Relaxed structures from a DFT study of a free-standing (010) film of 6 cation layers cut from polar orthorhombic (Pca21) ZrO2; polar axis c, 2×1 cell, bare, doped with 1 Al for Zr and 1 interstitial H per 54 Å² cell

They can include metastable forms, forms that only their symmetry keeps from distorting, and reference structures, such as a clean host or a free molecule. Many lattices were held, and may come from another functional. Learned potentials proposed many of the starting structures, and made any amorphous part.

A film (1 Al, 1 H, 48 O and 23 Zr atoms), relaxed in r2SCAN+rVV10:
73
Lattice="10.1693 0 0 0 5.2732 0 0 0 29.7" pbc="T T F"
O 7.246 4.416 6.98
O 10.111 4.372 7.011
O 5.002 1.388 7.18
O 2.179 1.466 7.318
Zr 8.6 3.453 7.981
Zr 1.18 0.027 8.21
Zr 6.247 0.294 8.236
Zr 3.715 2.228 8.391
O 7.427 1.928 8.852
O 2.488 3.893 9.111
O 5.085 3.879 9.133
O 10.13 1.135 9.466
O 10.074 3.748 9.476
O 7.658 4.539 9.546
O 2.529 1.148 9.81
O 5.048 1.264 9.827
Zr 1.198 2.608 10.565
Zr 6.425 2.844 10.563
Zr 3.771 4.95 10.634
Zr 9.213 5.141 10.847
O 3.073 3.188 11.585
O 8.212 3.236 11.627
O 5.559 4.442 11.646
O 0.67 4.287 11.779
O 0.354 1.569 12.131
O 8.044 0.646 12.284
O 3.148 0.58 12.402
O 5.699 1.898 12.358
Zr 6.314 0.075 13.308
Zr 3.869 2.385 13.288
Zr 8.862 2.367 13.334
Zr 1.332 0.06 13.413
O 0.011 3.736 14.329
O 7.63 3.962 14.31
O 5.097 3.766 14.402
O 2.571 3.954 14.354
O 0.004 1.113 14.656
O 5.095 1.102 14.713
O 7.64 1.282 14.696
O 2.554 1.358 14.726
Zr 1.232 2.722 15.722
Zr 6.419 2.674 15.651
Zr 3.789 5.03 15.724
Zr 8.916 4.997 15.755
O 8.222 3.177 16.63
O 0.532 4.494 16.744
O 2.91 3.369 16.798
O 5.404 4.176 16.947
O 5.715 1.621 17.273
O 0.459 1.775 17.322
O 8.091 0.522 17.448
O 3.119 0.691 17.401
Zr 4.112 2.548 18.199
Zr 1.346 0.19 18.43
Zr 8.906 2.228 18.405
Zr 6.241 5.25 18.516
O 7.665 3.728 19.207
O 0.099 3.648 19.397
O 2.463 2.117 19.468
O 4.9 1.13 19.594
O 5.119 3.755 19.601
O 10.061 0.967 19.678
O 7.524 1.114 19.993
O 2.385 4.723 20.173
Al 1.434 3.244 20.623
Zr 8.845 4.749 20.568
Zr 6.279 2.593 20.854
Zr 3.349 1.057 21.094
O 7.513 3.847 21.787
O 0.256 4.139 21.832
O 2.026 2.178 21.909
O 4.974 1.799 22.068
H 0.202 3.78 22.72

A film (1 Al, 1 H, 48 O and 23 Zr atoms), relaxed in r2SCAN+rVV10:
73
Lattice="10.1693 0 0 0 5.2732 0 0 0 29.8" pbc="T T F"
O 7.213 4.402 6.998
O 10.078 4.356 7.027
O 4.969 1.371 7.198
O 2.144 1.448 7.335
Zr 8.566 3.438 7.996
Zr 1.147 0.009 8.228
Zr 6.216 0.281 8.256
Zr 3.681 2.21 8.409
O 7.395 1.914 8.871
O 2.454 3.873 9.124
O 5.053 3.863 9.15
O 10.098 1.114 9.489
O 10.04 3.727 9.493
O 7.626 4.523 9.565
O 2.496 1.126 9.825
O 5.015 1.249 9.846
Zr 1.166 2.588 10.582
Zr 6.39 2.831 10.582
Zr 3.74 4.931 10.65
Zr 9.181 5.12 10.867
O 3.053 3.16 11.587
O 8.179 3.217 11.649
O 5.536 4.431 11.662
O 0.645 4.27 11.79
O 0.326 1.556 12.156
O 8.027 0.621 12.322
O 3.117 0.554 12.417
O 5.676 1.878 12.379
Zr 6.289 0.061 13.33
Zr 3.829 2.356 13.298
Zr 1.289 0.043 13.433
Zr 8.828 2.356 13.359
O 10.14 3.732 14.343
O 2.527 3.906 14.33
O 7.601 3.948 14.349
O 5.063 3.749 14.389
O 5.065 1.091 14.743
O 10.142 1.119 14.686
O 2.515 1.313 14.734
O 7.618 1.269 14.738
Zr 1.196 2.705 15.739
Zr 6.387 2.675 15.654
Zr 3.748 4.984 15.702
Zr 8.917 4.994 15.798
O 8.205 3.187 16.675
O 2.952 3.252 16.717
O 0.592 4.518 16.706
O 5.419 4.182 16.916
O 5.75 1.61 17.319
O 3.099 0.573 17.408
O 0.437 1.796 17.402
O 8.142 0.513 17.525
Zr 4.074 2.452 18.166
Zr 8.848 2.274 18.444
Zr 1.314 0.238 18.51
Zr 6.212 5.212 18.525
O 7.595 3.736 19.287
O 10.158 3.9 19.264
O 2.486 1.985 19.408
O 5.053 3.676 19.533
O 4.832 1.008 19.63
O 10.106 1.223 19.927
O 7.487 1.201 19.972
O 2.413 4.752 20.26
Zr 8.819 4.838 20.662
Al 3.359 0.966 20.782
Zr 6.245 2.648 20.786
Zr 1.286 3.052 20.876
O 7.221 3.99 21.757
O 2.268 1.79 21.942
O 10.059 4.022 21.909
O 4.8 1.589 21.963
H 4.411 1.862 22.802

A film (1 Al, 1 H, 48 O and 23 Zr atoms), relaxed in r2SCAN+rVV10:
73
Lattice="10.1693 0 0 0 5.2732 0 0 0 29.9" pbc="T T F"
O 10.107 4.337 7.038
O 7.243 4.374 7.006
O 4.992 1.337 7.205
O 2.169 1.428 7.35
Zr 8.598 3.413 8.006
Zr 1.178 5.258 8.241
Zr 6.245 0.253 8.262
Zr 3.712 2.183 8.419
O 7.425 1.886 8.873
O 2.485 3.848 9.138
O 5.084 3.833 9.158
O 10.129 1.085 9.506
O 10.073 3.698 9.504
O 7.657 4.495 9.574
O 2.529 1.1 9.836
O 5.048 1.22 9.854
Zr 1.198 2.561 10.595
Zr 6.423 2.8 10.589
Zr 3.772 4.902 10.659
Zr 9.212 5.088 10.879
O 3.081 3.133 11.601
O 8.211 3.185 11.657
O 5.567 4.399 11.668
O 0.671 4.238 11.809
O 0.359 1.526 12.171
O 8.058 0.591 12.331
O 3.144 0.523 12.427
O 5.705 1.845 12.385
Zr 6.317 0.028 13.336
Zr 3.86 2.325 13.309
Zr 1.32 0.018 13.449
Zr 8.863 2.324 13.37
O 0.003 3.704 14.365
O 5.092 3.718 14.397
O 2.559 3.887 14.358
O 7.633 3.912 14.351
O 0.005 1.094 14.706
O 5.091 1.056 14.742
O 7.65 1.233 14.745
O 2.546 1.298 14.743
Zr 6.418 2.639 15.656
Zr 3.777 4.957 15.723
Zr 1.23 2.685 15.762
Zr 8.943 4.96 15.807
O 8.217 3.168 16.693
O 0.607 4.506 16.731
O 2.964 3.245 16.763
O 5.428 4.13 16.924
O 5.783 1.554 17.296
O 3.085 0.581 17.404
O 0.463 1.8 17.435
O 8.178 0.495 17.534
Zr 4.134 2.408 18.169
Zr 1.331 0.247 18.517
Zr 8.847 2.235 18.475
Zr 6.263 5.144 18.527
O 7.658 3.715 19.303
O 0.032 3.895 19.294
O 2.562 1.954 19.511
O 5.101 3.603 19.531
O 4.858 0.906 19.556
O 10.139 1.244 19.942
O 7.497 1.14 20.016
O 2.442 4.72 20.283
Zr 8.754 4.791 20.736
Al 3.464 0.926 20.803
Zr 1.253 3.089 20.784
Zr 6.159 2.534 20.894
O 7.265 3.931 21.795
O 4.721 1.68 21.887
O 10.135 4.004 21.929
O 2.146 1.591 22.008
H 2.494 1.73 22.894

A film (1 Al, 1 H, 48 O and 23 Zr atoms), relaxed in r2SCAN+rVV10:
73
Lattice="10.1693 0 0 0 5.2732 0 0 0 29" pbc="T T F"
O 7.263 4.387 7.022
O 10.127 4.357 7.064
O 5.019 1.369 7.21
O 2.192 1.447 7.349
Zr 8.619 3.439 8.035
Zr 1.196 0.018 8.258
Zr 6.262 0.274 8.27
Zr 3.729 2.21 8.418
O 7.44 1.911 8.896
O 2.505 3.881 9.154
O 5.099 3.856 9.165
O 10.146 1.125 9.517
O 10.096 3.734 9.538
O 7.678 4.53 9.587
O 2.539 1.14 9.843
O 5.052 1.237 9.847
Zr 1.218 2.595 10.632
Zr 6.431 2.823 10.588
Zr 3.768 4.934 10.666
Zr 9.242 5.134 10.899
O 3.077 3.175 11.636
O 8.195 3.273 11.699
O 5.548 4.421 11.674
O 0.673 4.272 11.858
O 0.369 1.562 12.195
O 8.068 0.686 12.309
O 5.702 1.879 12.343
O 3.117 0.562 12.427
Zr 6.365 0.04 13.284
Zr 3.887 2.33 13.326
Zr 8.885 2.395 13.379
Zr 1.366 0.046 13.502
O 0.03 3.748 14.401
O 7.657 3.985 14.363
O 5.125 3.654 14.473
O 2.611 3.951 14.463
O 5.101 0.975 14.597
O 0.027 1.135 14.732
O 7.658 1.319 14.737
O 2.586 1.343 14.798
Zr 6.376 2.634 15.744
Zr 1.285 2.722 15.785
Zr 3.944 4.963 15.828
Zr 8.884 5.043 15.761
O 8.166 3.279 16.717
O 0.526 4.519 16.752
O 3.011 3.195 16.888
O 5.249 1.504 17.032
O 5.58 4.225 16.983
O 7.967 0.71 17.437
O 0.373 1.81 17.428
O 2.987 0.438 17.5
Al 3.721 2.025 17.988
Zr 1.169 0.206 18.449
Zr 6.17 0.221 18.514
Zr 8.768 2.412 18.451
O 7.497 3.935 19.272
O 10.059 3.922 19.272
O 4.915 1.843 19.362
O 2.468 1.917 19.392
H 3.162 4.058 19.8
O 7.473 1.391 19.945
O 10.082 1.256 19.97
O 5.026 4.592 20.106
O 2.38 4.495 20.19
Zr 8.78 4.932 20.716
Zr 6.206 2.996 20.817
Zr 3.738 0.948 20.896
Zr 1.103 2.791 20.859
O 10.143 4.054 21.851
O 7.367 4.168 21.866
O 2.226 1.667 21.978
O 5.085 1.865 21.972

A film (1 Al, 1 H, 48 O and 23 Zr atoms), relaxed in r2SCAN+rVV10:
73
Lattice="10.1693 0 0 0 5.2732 0 0 0 29.1" pbc="T T F"
O 7.271 4.378 7.011
O 10.135 4.347 7.054
O 5.016 1.342 7.209
O 2.191 1.434 7.363
Zr 8.625 3.421 8.016
Zr 6.271 0.259 8.265
Zr 1.204 5.264 8.26
Zr 3.737 2.188 8.426
O 7.451 1.893 8.878
O 5.109 3.837 9.16
O 2.513 3.853 9.154
O 10.156 1.09 9.527
O 10.103 3.705 9.519
O 7.685 4.504 9.579
O 2.556 1.107 9.852
O 5.071 1.224 9.852
Zr 1.222 2.565 10.613
Zr 6.448 2.805 10.591
Zr 3.8 4.906 10.666
Zr 9.232 5.092 10.895
O 3.097 3.141 11.618
O 8.237 3.194 11.662
O 5.6 4.413 11.658
O 0.674 4.228 11.847
O 0.398 1.524 12.195
O 8.083 0.619 12.334
O 3.16 0.511 12.445
O 5.711 1.851 12.37
Zr 6.335 0.051 13.33
Zr 3.875 2.316 13.319
Zr 8.902 2.352 13.379
Zr 1.35 0.012 13.474
O 5.105 3.719 14.35
O 7.669 3.948 14.319
O 0.052 3.708 14.409
O 2.595 3.874 14.413
O 0.04 1.105 14.724
O 5.105 1.076 14.731
O 7.666 1.277 14.739
O 2.579 1.276 14.781
Zr 6.382 2.667 15.654
Zr 8.945 4.99 15.738
Zr 1.343 2.694 15.816
Zr 3.829 4.937 15.76
O 8.265 3.207 16.639
O 0.682 4.531 16.731
O 5.69 4.452 16.659
O 3.152 3.175 16.866
O 5.623 1.842 17.35
O 3.144 0.558 17.482
O 8.144 0.59 17.46
O 0.484 1.824 17.451
Al 3.944 2.121 18.168
Zr 6.229 0.06 18.342
Zr 8.813 2.347 18.387
Zr 1.307 0.225 18.477
O 4.759 3.638 19.234
O 7.475 3.825 19.162
O 10.049 3.953 19.211
O 4.872 1.037 19.545
O 2.541 1.973 19.482
H 3.926 4.055 19.567
O 7.498 1.321 19.909
O 10.104 1.27 19.929
O 2.365 4.594 20.246
Zr 8.682 4.907 20.6
Zr 6.149 2.701 20.673
Zr 1.057 2.98 20.785
Zr 3.402 0.962 21.097
O 7.068 4.164 21.605
O 9.94 4.054 21.828
O 4.893 1.977 21.97
O 2.002 1.856 22.089

A film (1 Al, 1 H, 48 O and 23 Zr atoms), relaxed in r2SCAN+rVV10:
73
Lattice="10.1693 0 0 0 5.2732 0 0 0 28.9" pbc="T T F"
O 7.259 4.342 7.021
O 10.105 4.278 7.036
O 4.984 1.301 7.204
O 2.162 1.393 7.322
Zr 8.612 3.389 8.029
Zr 1.154 5.247 8.231
Zr 6.239 0.216 8.254
Zr 3.684 2.14 8.408
O 7.421 1.855 8.849
O 2.476 3.821 9.04
O 5.092 3.796 9.152
O 10.09 1.078 9.5
O 10.068 3.712 9.527
O 7.643 4.469 9.62
O 2.488 1.044 9.815
O 5.037 1.166 9.847
Zr 6.475 2.758 10.548
Zr 1.162 2.542 10.596
Zr 3.754 4.841 10.582
Zr 9.238 5.075 10.95
O 3.068 3.044 11.416
O 8.242 3.086 11.659
O 5.458 4.168 11.771
O 0.766 4.267 11.814
O 0.284 1.486 12.143
O 5.853 1.645 12.287
O 3.214 0.386 12.412
O 8.102 0.431 12.478
Zr 4.072 2.342 13.039
Zr 1.402 0.178 13.42
Zr 8.796 2.254 13.429
Zr 6.228 5.19 13.423
O 2.28 2.095 14.048
O 10.165 3.754 14.316
O 4.988 3.649 14.429
O 7.531 3.773 14.371
O 4.837 1.048 14.605
H 3.49 4.24 14.715
O 0.008 1.114 14.78
O 7.537 1.124 14.804
O 2.686 4.72 15.065
Zr 1.25 2.701 15.745
Zr 8.876 4.876 15.726
Zr 6.23 2.528 15.752
Al 3.854 0.562 16.176
O 3.106 2.155 16.629
O 8.174 3.093 16.671
O 0.512 4.368 16.752
O 5.526 0.889 16.874
O 0.489 1.683 17.4
O 5.573 3.576 17.393
O 8.147 0.47 17.497
O 3.159 4.853 17.583
Zr 8.876 2.232 18.409
Zr 3.804 3.072 18.445
Zr 1.255 0.032 18.456
Zr 6.333 5.252 18.507
O 2.542 1.612 19.3
O 5.064 1.553 19.316
O 7.631 3.677 19.31
O 10.155 3.748 19.262
O 0.006 1.079 19.956
O 7.581 1.121 19.969
O 2.493 4.16 19.981
O 5.086 4.191 19.975
Zr 3.786 0.583 20.747
Zr 8.881 4.702 20.731
Zr 1.245 2.631 20.816
Zr 6.336 2.64 20.845
O 2.366 1.412 21.864
O 5.185 1.429 21.879
O 0.09 3.833 21.855
O 7.453 3.887 21.864

A film (1 Al, 1 H, 48 O and 23 Zr atoms), relaxed in r2SCAN+rVV10:
73
Lattice="10.1693 0 0 0 5.2732 0 0 0 28.9" pbc="T T F"
O 7.167 4.306 6.999
O 10.026 4.253 7.028
O 4.914 1.265 7.189
O 2.084 1.34 7.328
Zr 8.52 3.343 8
Zr 6.166 0.185 8.249
Zr 1.09 5.18 8.235
Zr 3.619 2.099 8.399
O 7.345 1.816 8.858
O 2.402 3.763 9.095
O 5.006 3.76 9.143
O 10.041 1.002 9.514
O 9.988 3.618 9.5
O 7.574 4.425 9.578
O 2.442 1.007 9.811
O 4.965 1.143 9.836
Zr 1.114 2.477 10.588
Zr 6.349 2.732 10.56
Zr 3.69 4.808 10.623
Zr 9.138 5.004 10.896
O 3.018 3.028 11.526
O 8.139 3.087 11.646
O 5.467 4.294 11.687
O 0.638 4.173 11.778
O 0.291 1.45 12.188
O 5.667 1.726 12.338
O 3.052 0.433 12.396
O 8.007 0.474 12.387
Zr 3.867 2.198 13.204
Zr 8.744 2.24 13.375
Zr 1.257 5.236 13.447
Zr 6.203 5.187 13.394
O 2.532 3.707 14.302
O 10.13 3.658 14.303
O 5.061 3.605 14.413
O 7.576 3.849 14.367
O 4.899 0.983 14.655
O 10.089 1.062 14.705
H 3.394 4.019 14.665
O 2.453 1.124 14.771
O 7.521 1.177 14.775
Zr 1.182 2.579 15.709
Zr 6.288 2.62 15.744
Zr 8.865 4.906 15.747
Al 3.809 0.872 16.147
O 3.096 2.447 16.7
O 8.2 3.142 16.686
O 0.573 4.385 16.661
O 5.462 1.166 16.959
O 0.451 1.696 17.381
O 5.617 3.796 17.376
O 3.128 5.017 17.379
O 8.127 0.546 17.479
Zr 1.293 0.082 18.382
Zr 8.871 2.307 18.446
Zr 3.853 3.222 18.405
Zr 6.327 0.131 18.501
O 0.006 3.83 19.198
O 2.58 1.703 19.26
O 7.649 3.791 19.315
O 5.089 1.744 19.358
O 0.03 1.169 19.925
O 2.537 4.269 19.866
O 7.604 1.25 19.973
O 5.126 4.376 19.996
Zr 3.824 0.734 20.742
Zr 1.279 2.717 20.742
Zr 8.916 4.811 20.706
Zr 6.359 2.793 20.864
O 2.373 1.528 21.841
O 0.144 3.934 21.792
O 5.193 1.596 21.901
O 7.497 4.034 21.872
